First-principles data

Crystal, Symmetry, Method, Result
Li2CdTe2(11-20) surface, #156, r2SCAN+rVV10, surface formation energy 0.46 J/m²
HfOS, I4/m, r2SCAN+rVV10, atomic volume 17.7 Å3/atom